Computed values

Formula; Symmetry; Case; Theory; Result
FeGeRh2; #139; (1 0 0) facet, 4.0 Å film; DFT (r2SCAN); magnetization M 1.10 μB/atom
Fe2O3; #167; Be_Fe, 25% Be; hybrid DFT (HSE06); "total magnetization of the cell 4 Bohr magnetons; largest on-site spin moment 1.388 Bohr magnetons"
Li3NaO4Pt; #8; -; MACE-MPA-0 (machine-learned potential); "transverse elastic wave velocity in the polycrystal 2.215 km/s; elastic-constant Debye temperature TD 321.8 K"
MgHg3Te4; R3m; (11-20) surface, 4.6 Å film; hybrid DFT (HSE06); ionization potential 5.65 eV
Si2CGe; C2/m; (010) surface, 7.0 Å film; DFT-PBEsol; density of electronic states g(E) within roughly 0.2 eV on either side of the Fermi level 0.141 states/eV per atom
CuMg2Y2; #72; (1 0 0) facet, 6.4 Å film; hybrid DFT (HSE06); density of electronic states g(E) within roughly 0.2 eV on either side of the Fermi level 0.541 states/eV per atom
InZnZr2; #123; -; MS-PBEl; "density of electronic states g(E) within roughly 0.2 eV on either side of the Fermi level 0.892 states/eV per atom; mean Fermi speed 2.792 10⁵ m/s"
Bi2SnZn; #122; -; PET-OMat-S (machine-learned potential); volume per atom 36.3 Å³ per atom